Computed values

Calculations on the etch step (*O)SiF3 + ClF3(g) → *OClF2 + SiF4(g) (ClF3 breaking the last Si-O back bond; once the site has reacted with 2 HF) on amorphous SiO$_2$ surface with 4.1 fluorine atoms per square nanometer (at the Si that starts bonded to F at 1.56, F at 1.57, F at 1.57 and O at 1.60 Å, whose 1.60 Å bond breaks, 1.45 nm² cell) with r²SCAN+rVV10 (remark: one patch of a glass that a learned potential made; one site of one small amorphous model; the surface is metastable, as it has a lower form; charges from the smooth valence density) yield a Bader charge of the reacting O atom at the transition state of -1.38 e, a Bader charge of the reacting Si atom at the transition state of 3.30 e, a Bader charge of the reacting Cl atom at the transition state of 1.29 e and a Bader charge of the reacting F atom at the transition state of -0.77 e.